{"compound": "gas-phase oxidative addition Ru(PhEt) + HF → RuH(PhEt)F", "system": "PhEt: ethylbenzene", "method": "ωB97X-D3(BJ)", "internuclear distance R(F-H) of the ruptured bond in the reaction product [Å]": 2.49, "MBO of the broken F–H bond in the product": 0.00, "r(Ru–F) for the bond formed in the product [Å]": 1.93, "Mayer bond order of the new Ru-F bond in the product": 0.64, "r(Ru–H) for the bond formed in the product [Å]": 1.60, "Mayer bond order of the new Ru-H bond in the product": 0.93}
{"compound": "transition state of the gas-phase oxidative addition Rh(C2H4)(acac) + HF → RhH(C2H4)(acac)F", "system": "singlet path; acac: acetylacetonate", "method": "ωB97X-D3(BJ)", "length of the breaking F–H bond [Å]": 1.37, "MBO(F–H) for the breaking bond": 0.32, "Rh-F distance (forming bond) [Å]": 2.04, "forming-bond Rh-F Mayer BO": 0.43, "Rh-H distance (forming bond) [Å]": 1.54, "forming-bond Rh-H Mayer BO": 0.66}
{"compound": "RhCl(CO)2···HF precursor complex on the gas-phase oxidative-addition pathway to RhHClF(CO)2", "system": "singlet", "method": "ωB97X-D3(BJ)", "interatomic distance R(F-H) for the bond cleaved during the reaction [Å]": 0.98, "Mayer bond order of the F–H bond broken in the reaction": 0.79, "Rh-F internuclear distance for the bond formed in going from reactants to products [Å]": 2.20, "Mayer bond order of the new Rh–F bond made by the reaction": 0.25, "Rh-H internuclear distance for the bond formed in going from reactants to products [Å]": 2.33, "Mayer bond order of the new Rh–H bond made by the reaction": 0.00}